orthorhombic Pr3OsO7 (praseodymium osmium oxide) (Cmcm), (101) facet, O-terminated, with O and O beneath, from the bulk band edges | r²SCAN (remark: 4f levels left out) | ionisation energy 5.16 eV